DFT results

r2SCAN+rVV10 run on MnRe2O8 (P-3m1), +0.5% biaxial strain in the (0001) plane (remark: not the ground state) finished: strain normal to the (0001) plane = -1.614 %
r2SCAN+rVV10 run on MnN2Se2 (P-3m1, #164), +1.5% equibiaxial strain in (0001) finished: strain normal to the (0001) plane = -0.636 %